Calculated properties

crystal  space group  case  functional  remark  result
self-trapped holes (a peroxide at charge +2) in amorphous In-Ga-Zn oxide (In:Ga:Zn = 1:4:1)  -  on atoms within a few Å of an O site at the top of the valence band, originally bonded to Ga at 1.83 Å, Ga at 1.84 Å, Zn at 1.96 Å  HSE06 (relaxed in HSE06)  a learned potential made the glass; not checked against measurements, and a related check on crystals missed; one site in one model  (0/2+) charge transition level below the CBM 1.93 eV; (0/2+) charge transition level above the VBM 0.99 eV
TaC  Fm-3m, #225  cleavage along the (110) plane, both surfaces Ta–C terminated, initial interplanar distance 1.58 Å at the cleavage plane  r2SCAN meta-GGA  -  surface broken bond density Db 28.4 per nm²; P-wave modulus perpendicular to the plane 643 GPa
clean Ru(0001) surface  -  reaction CCTBA → Co2(CO)5(C6H10)* + CO* (CCTBA = dicobalt hexacarbonyl tert-butylacetylene), supercell area of 1.01 nm²  r2SCAN+rVV10  this method missed its lab check on barriers; a lower path may exist; the adsorbed molecule has a nearly broken bond  activation energy from the adsorbed state 0.38 eV
SiF2* dissociation into SiF* and F* on Si-terminated C54 TiSi2(111) with 17.6 Si adatoms per nm²  -  A = 1.36 nm²  harmonic transition-state theory on optB88-vdW//rev-vdW-DF2  the same calculation in rev-vdW-DF2 missed its lab check on clean surfaces' barriers; the surface itself rearranges; the layer rearranges into a lower form than its reference; the layer has a lower arrangement that the search missed; the barrier may be far too high, as the path may not begin at the reactant's lowest pose; the search may have missed a lower arrangement of the layer  log10 of the forward rate constant in s⁻¹ at 200 °C -3.2; log10 of the forward rate constant in s⁻¹ at 300 °C -0.4; log10 of the forward rate constant in s⁻¹ at 400 °C 1.5; log10 of the reverse rate coefficient in s⁻¹ per surface site at 300 °C, for unit coverages of the reacting species 1.4
clean (-111) face of ZrO2 in the monoclinic phase  -  C atom (bonded to 3 H and Si; one of 6 alike) of intact adsorbed SiMe3(NHSiMe3), at a coverage of 0.75/nm²  r2SCAN+rVV10  at best metastable, as a reacted form is lower  distance from C to its nearest bonded H neighbour 1.09 Å; d_max(C–H) 1.10 Å; d(C–Si) 1.88 Å; vertical position with respect to the top non-H surface atom prior to adsorption 4.2 Å
dipolar dissociation (DD) channel e⁻ + CH2FCH=CH2 → H⁻ + [CHFCHCH2]⁺ + e⁻ (gas phase)  -  parent molecule: 3-fluoropropene  r2SCAN-D4//ωB97X-D3(BJ)  not checked against measurements  0 K thermochemical threshold energy 10.56 eV
Ca5Pt2  C2/c  r2SCAN structure, axes b < c < a  LAK + Boltzmann transport with a constant mean free path  not checked against measurements  three-axis average of the transverse orbital MR at a field-mean free path product of 100 T nm 3.9 %; three-axis average of the transverse orbital MR at a field-mean free path product of 1000 T nm 83 %; orbital LMR at B × MFP = 100 T nm (mean of three axes) 2.3 %; orbital LMR at B × MFP = 1000 T nm (mean of three axes) 46 %
amorphous In-Ga-Sn-Zn oxide (In:Ga:Sn:Zn = 2:1:1:2)  -  -  r2SCAN meta-GGA  a learned potential made the glass; not checked against measurements  population of 4-fold Zn sites as a share of all Zn 55 %; population of 5-fold Zn sites as a share of all Zn 41 %; population of 6-fold Zn sites as a share of all Zn 4 %
hydrogenated amorphous carbon (a-C:H) with 36% H (modelled as C96H54)  -  one H2O molecule, at one cell's lowest site, centred 2.15 Å from the nearest atom of the undisturbed glass, closest contact H to C 2.06 Å, at rest  r2SCAN+rVV10  the glass is a bond-switching model; for the intact gas, which may also react with the glass  rigid-host harmonic frequency ω of guest mode 7 (in descending order of frequency) 250 cm-1; rigid-host harmonic frequency ω of guest mode 8 (in descending order of frequency) 190 cm-1; rigid-host harmonic frequency ω of guest mode 9 (in descending order of frequency) 110 cm-1
clean (100)-oriented TiN surface  -  (1-ethyl-1,4-cyclohexadiene)(ethylbenzene)ruthenium adsorbed on a full inhibitor layer of aniline (bound by aniline → C6H6N* + ½ H2; 4.5 per nm²), supercell area of 1.78 nm²  transition-state theory on optB88-vdW//r2SCAN+rVV10  not checked against measurements; its electronic state is in doubt; with estimated vibrations  150 °C rate constant for desorption as the intact molecule, as log10(k/s⁻¹) 11.3; 250 °C rate constant for desorption as the intact molecule, as log10(k/s⁻¹) 12.8
N diffusion into the Al-terminated RuAl(100) surface  -  1.4 × 10¹⁴ N atoms/cm², migration from the most favorable site no deeper than 2.15 Å to the most favorable one 2.15–4.3 Å deep  BEEF-vdW on rescaled rev-vdW-DF2 geometries  not checked against measurements  overall electronic energy barrier (w/o ZPVE) 1.73 eV
gaseous InH(OEt)⁺  -  singlet, cation of: ethoxohydridoindium  ωB97X-D3(BJ)  -  Hirshfeld charge on In 1.02 e; Hirshfeld charge on the terminal H atom bonded to the central In 0.01 e; partial charge of the coordinated ethoxy group in the Hirshfeld scheme -0.02 e
glassy Si4O5N2  -  one Kr atom, lowest-energy site in one cell, centered 2.86 Å from the nearest atom of the pristine glass, shortest contact Kr–O 2.96 Å  rev-vdW-DF2 on r2SCAN+rVV10 geometries  not checked against measurements; a learned potential made the glass  solution energy E_sol (gas-phase reference, negative = bound) 0.12 eV
VSi2  P6_222, #180  V excess of 0.2 at.%  PBEsol + transition-state theory with r2SCAN vibrations  the same calculation in r2SCAN missed its lab check on diffusion in compounds; leaves out a mechanism that could be faster; a lower path may exist  Ea(Df.u., ⊥ c, 300 °C) for net transport of whole formula units, non-tracer 5.52 eV; log10[Df.u. (cm² s⁻¹)] for net mass transport, not tracer diffusion, at 100 °C, ⊥ c -75.0; log10[Df.u. (cm² s⁻¹)] for net mass transport, not tracer diffusion, at 300 °C, ⊥ c -49.0; log10[Df.u. (cm² s⁻¹)] for net mass transport, not tracer diffusion, at 400 °C, ⊥ c -41.8
a-SiCN:H with 39 at.% H (modeled as Si36N22C28H54)  -  reaction Si-CH3 + HF → Si-F + CH4 of one molecule with one Si-CH3 bond, one bond selected for low ETS, r = 1.87 Å, θ(Si–C–X) = 110°/111°/113°, nearest neighbors of attacked Si: 2 N and 2 C, of leaving C: 3 H and 1 Si  PBE0-D3(BJ) on r2SCAN+rVV10 geometries  not checked against measurements; the glass is a bond-switching model  encounter complex energy relative to the infinitely separated molecule and glass -0.66 eV
W(110) surface carrying 3.5 adsorbed chlorine atoms per nm², with no termination before adsorption  -  cell area 0.85 nm²  rev-vdW-DF2//r2SCAN+rVV10  r2SCAN+rVV10 missed its lab check on level shifts  Φ 4.60 eV; work function change relative to the unmodified surface -0.40 eV
B1 ZrC  -  geometry optimized at the r²SCAN level  PBEsol + Boltzmann transport with a constant mean free path  the same calculation in r2SCAN missed its lab check; the mean Hall coefficient's sign depends on the scattering that is assumed  weak-field ordinary Hall coefficient at 295 K -4.08 ×10⁻¹⁰ m³/C
a free-standing (-111) film of 6 cation layers cut from monoclinic (P21/c) Hf0.5Zr0.5O2  -  Hf and Zr in alternate planes, bare, doped with 1 Ti for Hf per 44 Å² cell, dopants in the middle layers  r2SCAN+rVV10  not checked against measurements; the k-mesh can miss a band edge  ionisation potential referenced to the higher of the two faces' vacuum levels 6.88 eV; ionization energy of the surface with the lower vacuum level 6.79 eV; electron affinity (EA) at the higher-vacuum-level face 3.82 eV; electron affinity relative to the lower of the film's two vacuum levels 3.74 eV; calculated electronic band gap (counting any surface states) 3.0 eV
non-crystalline Si3N4 with 4.3 surface NH2 and 4.3 surface NH per square nanometer  -  full inhibitor layer of dichlorodimethylsilane (bound by SiMe2Cl2 + H* → SiC2H6Cl* + HCl), 1.16 nm² supercell, coverage of 2.6 molecules/nm²  rev-vdW-DF2//r2SCAN+rVV10  r2SCAN+rVV10 missed its lab check on layers' densities and losses; one patch of a glass that a learned potential made; the slab has a lower form  average reaction energy per molecule 0.04 eV; ΔEr of re-attaching the weakest-held molecule 0.22 eV
amorphous InGaZnO4 of low density (4.75 g/cm³)  -  Ga atom (bonded to 4 O; 3.10 Å from the defect) at interstitial H (charge +1; as a hydroxyl; nearest metals Ga at 2.3 Å, Ga at 2.6 Å, In at 2.7 Å, Ga at 2.9 Å and Ga at 3.1 Å)  r2SCAN meta-GGA  not checked against measurements; a learned potential made the glass; includes a lasting rearrangement of the glass; without the cell's charged background, about 0.2 eV higher per unit of positive charge; with the core hole its sign may differ  initial-state Ga 1s core-level shift (CLS) from the mean Ga binding energy in the defect-free film 0.12 eV; initial-state Ga 1s core-level binding energy shift relative to the same atom in the defect-free structure 0.43 eV
the aqueous equilibrium [Ni(NH2OH)2(H2O)4]²⁺ + NH2OH ⇌ [Ni(NH2OH)3(H2O)3]²⁺ + H2O  -  ligand, in any protonation state: hydroxylamine  ωB97M-V/SMD//B3LYP-D4 with 12 explicit outer waters  this method missed its lab check; the method's mean absolute error on like measurements is 1.8 log units  lg K for complex formation at 25 °C 3.5; standard reaction Gibbs energy at 25 °C -20.1 kJ mol⁻¹
aqueous [Ag(NH3)(H2O)]⁺  -  linear, singlet  B3LYP-D4/C-PCM with 12 explicit outer waters  -  mean silver–ammonia bond length 2.129 Å; average Ag–O distance to the coordinated water molecules 2.159 Å; number of solute–H···OH₂ hydrogen bonds to the outer waters 4; number of hydrogen bonds accepted from outer-sphere water molecules 1
wurtzite GaN with Er on 8.33% of the cation sites  -  stress-free, one quasi-random Ga44Er4N48 cell  r2SCAN+rVV10  not checked against measurements  cell length a 3.228 Å; unit-cell dimension along the c axis 5.209 Å
the reaction MoO* → Mo* + O* on Mo(321)  -  -  RPBE//rev-vdW-DF2  this method puts whole depositions too far uphill  ΔEr (each adsorbed species calculated separately) 0.22 eV
CuAu-type InGaAs2  -  antisite arsenic on the gallium sublattice (As_{Ga}), alloy with ordered site occupancies, energetically preferred defect structure taken separately for each charge  HSE06 hybrid DFT  not checked against measurements  (1+/2+) charge transition level above the VBM 0.27 eV; dε(+2/+1)/dP, referenced to the VBM 6 meV/GPa; pressure coefficient of EC − ε(+2/+1) 98 meV/GPa
rearranged form of amorphous SiO2 with F  -  one impact of a neutral 25 eV Cl atom, incident along the normal, on a line that passes 0.56 Å from F 1.4 Å below the top and 0.92 Å from Si 2.3 Å below the top, slab at 0 K  r2SCAN molecular dynamics  the slab is thin for this impact; one trajectory, not a mean; a learned potential made the glass  kinetic energy of the retained atoms at the end of the 246 fs run 5.60 eV; potential energy change at the end of the simulation (246 fs) 10.16 eV; time-integrated power lost through damping to the surrounding solid at the end of the 246 fs trajectory 9.18 eV
the gas-phase dissociative ionization e⁻ + AlMe2(nBu) → AlMe(nBu)⁺ + CH3 + 2 e⁻  -  -  B2GP-PLYP-D3(BJ)//ωB97X-D3(BJ)  not checked against measurements  0 K thermochemical threshold energy 9.09 eV
diamond cubic Si  Fd-3m, #227  tantalum at an interstitial site (Ta_{i}), charge +1, spin 1, about C3v symmetry, nucleus: Ta with 10 Si at 2.44 to 2.81 Å, part of the defect and with the most spin  HSE06 hybrid DFT  transition-metal guests' couplings missed their lab check; the ground state is unsure; sensitive to the k-mesh; the orbital term is left out, and may be large; the isotropic part lacks core polarization; in a test radical the isotropic part was over 25% off the all-electron value  A_dip(¹⁸¹Ta) (A∥ = A_iso + 2A_dip) -12.1 MHz
MoOCl3 on Si-terminated tetragonal MoSi2(112)  -  -  rev-vdW-DF2  some starts fell apart, so it may be short-lived  ΔE_ZPE,ads 0.03 eV; total net Bader charge summed over the adsorbate atoms -2.27 e; ΔΦ upon adsorption (1 adsorbate per 1.24 nm²) 0.71 eV; upper end of the adsorbate's harmonic vibrational spectrum 652 cm-1
(100)-(2×1) Si0.5Ge0.5 with one Cl on each dimer atom  -  etch step (*Si)GeCl3 + *Si-Cl → *Si-*Si + GeCl4(g), where the two that stay were already bonded before the step (GeCl4 leaving, with a neighbour's Cl; once the site has reacted with 2 Cl2), one Ge at the site coordinated before the step to Cl at 2.17, 2.17 and 2.17 Å and Si at 2.52 Å, 1.22 nm² simulation cell  r2SCAN+rVV10  this method missed its lab check on barriers; a lower path may exist; includes the strain of a crowded layer; one random arrangement of the alloy  barrier height 0.51 eV; activation energy of the reverse reaction, measured from the adsorbed products 0.50 eV; overall barrier including desorption (largest rise from any state to a later one) 0.51 eV
glassy HfO2  -  reaction Hf-O + H2 → Hf-H + H-O of one molecule with one Hf-O bond, single site chosen for a low-energy product: bond length 1.91 Å, Hf under attack with 6 O neighbors, departing O with 2 Hf neighbors and a bond angle of 140°  PBE0-D3(BJ) on r2SCAN+rVV10 geometries  barely checked against measurements; a learned potential made the glass; other bonds change too; probably about 0.2 eV too low, to judge by coupled cluster on molecules; the search is unsure in glasses with a metal; includes the molecule's move from another atom, where it may react more easily; the attacked bond doesn't fully break  ΔE‡ relative to the molecule's lowest minimum beside the bond 0.89 eV
zinc-blende GaAs  F-43m, #216  arsenic–carbon complex (As_{Ga}–C_{As}), charge -1, C3v symmetry, local vibrational mode: the 2nd highest of 2  r2SCAN meta-GGA  the cell may be too small  mode frequency (harmonic) 446 cm-1; harmonic wavenumber for a supercell of 64 lattice sites with single-k-point sampling 449 cm-1; harmonic frequency with ¹³C substituted for ¹²C at the defect C atom 429 cm-1